LDA gives rhombohedral SnZnS$_{2}$ [R3m, #160] an effective mass of electrons of 0.41 m₀.